KCuHgI4 in P222 by PBE → wavenumber of the lowest-lying optical phonon at the Brillouin zone centre (negative if imaginary) 25.71 cm^-1
ZrSn3S4Se4 in P-3m1 by vdW-DF → directionally averaged hole effective mass (harmonic mean) 0.642 mₑ
LaAs (lanthanum arsenide) in F-43m by PBEsol → computed lowest direct band-gap energy E_dir 1.328 eV
TaAs (tantalum arsenide) in I4_1md, -2.25% biaxial strain in the (001) plane, other dimensions held by LDA → average nearest-neighbour interatomic distance 2.544 Å, shortest Ta nearest-neighbour distance 2.544 Å, longest center-to-vertex distance in the Ta coordination polyhedron 2.545 Å
MgBr2 (magnesium bromide), freestanding sheet by HSE06@PBE → computed lowest direct band-gap energy E_dir 5.703 eV
Na6NAs in P-6m2 by PBEsol → computed bandgap 0.00 eV
Ti2SiGe in Pmmm by PET-MAD-S 1.6 (machine-learned potential) (remark: without LO-TO splitting) → maximum zone-center phonon frequency (no LO-TO splitting) 376 cm^-1
filled skutterudite Os4CaSb12 in Im-3 by PET-OMAD-S (machine-learned potential) → V/N 23.8 Å³ per atom
Co2SrO3 in Cmmm, spins alternating (001) planes by PBE → calculated density 5.204 g/cc, average nearest-neighbour interatomic distance 2.001 Å
CuPt-ordered In2PAs, -2% biaxial strain in the (0001) plane by PBEsol (remark: doubtful: the gap is so narrow that the bands may be crossed or inverted) → computed lowest direct band-gap energy E_dir 0.066 eV
Sn3GeO8 in P2 by PBE → V/N 11.9 Å³ per atom
ZrSi5N8 in Pm, -1.5% biaxial strain in the (010) plane by PET-OMAD-S (machine-learned potential) → V/N 11.2 Å³ per atom
hexagonal cadmium telluride by r2SCAN → calculated density 5.634 g/cc, average nearest-neighbour interatomic distance 2.841 Å, unit cell dimension a 4.635 Å, c-axis length 7.603 Å, ⟨dNN⟩ (Te site, 4-fold coordination) 2.843 Å; vs measured: density = 5.9 g/cm³ (wurtzite, 300 K), a = 4.58, c = 7.5 Å (wurtzite)
Al2GaB3N6 in P3m1, +4.5% shear strain between [11-20] and [1-100] by WC → computed lowest direct band-gap energy E_dir 3.447 eV
AgCo2F6 in P4_2/mnm by PBE+U → V/N 13.0 Å³ per atom
In4P3As in Amm2 by r²SCAN+rVV10 (remark: doubtful: it includes the strain energy of another functional's geometry) → formation energy -0.34 eV/atom